First-principles data

r²SCAN+rVV10 run on W(CO)6 adsorbed on the clean Cu(111) surface, undissociated, 1.14 molecules/nm² (remark: this method missed its lab check; at best metastable, as a reacted form is lower in r2SCAN+rVV10) finished: adsorption energy (negative if bound) = -0.53 eV
rev-vdW-DF2 run on reaction Ni(tmeda)Cl2* + SiI3* → Ni(tmeda)Cl* + SiClI3* on Ni/Si-terminated NiSi(111), tmeda: tetramethylethylenediamine (remark: this method missed its lab check; the path may rise further; only an estimate, as no saddle converged) finished: activation barrier from the separately adsorbed reactants = 0.62 eV
DFT (PBEsol) run on TiO2 in the rutile structure with B on 1 of the Ti sites and F on 1 of the O sites in 8 formula units, lowest in energy of the configurations sampled, zero-stress P1 structure, undistorted rutile axes a ≤ b, monodomain at 0 K with strain held fixed (remark: the same calculation in r2SCAN+rVV10 missed its lab check; the cell is polar, so this may be a frozen ferroelectric's response; undoped rutile TiO2 comes out much too soft) finished: lowest principal static permittivity = 63.2, middle principal static permittivity = 78.5, highest principal static permittivity = 128
r2SCAN meta-GGA run on amorphous gallium zinc oxide with an atomic Ga:Zn ratio of 1:1, O atom (neighbours Ga at 1.83 Å (which has 3 O), Ga at 1.90 Å (4 O), Zn at 2.14 Å (5 O); 2.95 Å from the defect) at an O vacancy (charge +1; the missing O was bonded to 2 Ga and 1 Zn; nearest metals Ga at 1.9 Å, Zn at 1.9 Å, Ga at 2.5 Å, Zn at 3.0 Å and Ga at 3.4 Å) (remark: not checked against measurements; a learned potential made the glass; this form is never the stable one in HSE06) finished: isotropic ¹⁷O hyperfine coupling = -36.6 MHz, principal ¹⁷O hyperfine value (smallest in size) = -22.2 MHz, principal ¹⁷O hyperfine value (middle in size) = -22.7 MHz, principal ¹⁷O hyperfine value (largest in size) = -64.8 MHz
HSE06 hybrid DFT run on zinc-blende Ge0.5Si0.5 (space group F-43m, #216), N atom occupying a Ge lattice site (remark: a charge may not be stable; this method missed its lab check) finished: highest stable charge = 1 e
r²SCAN+rVV10 run on β-Si3N4(0001) (NH2: 6.0 nm⁻², NH: 6.0 nm⁻²), band of the umbrella of CH3 bonded to N (4 modes per cell) at the reacting site after the step N-H* + HfCp(NMe2)3 → N-Hf(C5H5)(NMe2)2* + HNMe2, 1.5 nm² surface cell (remark: such values missed their lab check in r2SCAN+rVV10; the product may have lower forms) finished: harmonic wavenumber (intensity-weighted mean) = 1444 cm-1, harmonic wavenumber with D in place of H = 1101 cm-1
ωB97M-V//ωB97X-D3(BJ) run on InCl2Br⁺ → InClBr⁺ + Cl (gas phase) (remark: not checked against measurements) finished: dissociation energy at 0 K = 1.03 eV
r²SCAN+rVV10 run on zero-bias junction of w-Al0.67Sc0.33N(0001) with N-terminated TiN(111) on both sides, thickness 8 cation layers, zigzag-chain ordering of the minority cation, B1-TiN strained to the film's in-plane lattice, single domain, abrupt interfaces, P pointing from the first layer to the last (remark: not checked against measurements; the electrode is strained by up to 5.6%) finished: mean cation Bader charge in cation plane 7 = 2.23 e, mean cation Bader charge in cation plane 8 = 2.24 e